Calculated properties

At the transition-state theory on r2SCAN+rVV10 level, the reaction O-H* + MoOCl4 → O-MoOCl3* + HCl on alpha-cristobalite SiO₂(101) with 4.9 surface hydroxyls per nm² present as single silanols (at a gas pressure of 10 Pa, in a 1.63 nm² simulation cell) (remark: this method missed its lab check on sticking probabilities; a lower path may exist) shows a log10 of the net rate per site in s⁻¹, ignoring competing reactions (150 °C) of 1.9, a log10 of the net rate per site in s⁻¹, ignoring competing reactions (250 °C) of 1.4, a log10 of the net rate per site in s⁻¹, ignoring competing reactions (350 °C) of 1.1 and a log10 of the net rate per site in s⁻¹, ignoring competing reactions (450 °C) of 1.0.
At the transition-state theory on optB88-vdW//r2SCAN+rVV10 level, the reaction RuO4 → RuO3* + O* at a full inhibitor layer of butylphosphonic acid (bound by BuPO3H2 → PC4H10O3* + ½ H2; 5.7 per nm²) on pristine Ru(0001) (at a gas pressure of 10 Pa, in a 1.57 nm² simulation cell) (remark: not checked against measurements; each molecule is taken to wait as the bound ion; from a constrained structure, not a true saddle; includes a rearrangement of the surface; other bonds change too; the adsorbed precursor is ionized, so this holds only at about one per cell; the inhibitors move aside, over an unknown barrier; the reference layer relaxed to a lower form; the top may be a constrained point on the way into the layer; with estimated vibrations) shows a log10 of the net rate per site in s⁻¹, ignoring competing reactions (150 °C) of -22.1, a log10 of the net rate per site in s⁻¹, ignoring competing reactions (250 °C) of -16.5 and a log10 of the net rate per site in s⁻¹, ignoring competing reactions (350 °C) of -13.7.
According to transition-state theory on r2SCAN+rVV10, the reaction WF6 → WF5* + F* at a full inhibitor layer of acetylacetone (enol) (bound by Hacac + NH2* → C5H7O2* + NH3; 3.4 per nm²) on NH₂/NH-terminated amorphous Si₃N₄ (4.3 NH₂/nm², 4.3 NH/nm²) (at a gas pressure of 10 Pa, in a 1.16 nm² simulation cell) (remark: not checked against measurements; from a constrained structure, not a true saddle; its edge-sharing tetrahedra may be unusually reactive; one patch of a glass that a learned potential made; the product can fall back, so it assumes a further step that takes 1 s; the slab has a lower form; with estimated vibrations) has a log10 of the net rate per site in s⁻¹, ignoring competing reactions (250 °C) of -14.4, a log10 of the net rate per site in s⁻¹, ignoring competing reactions (400 °C) of -13.9 and a log10 of the net rate per site in s⁻¹, ignoring competing reactions (550 °C) of -13.6.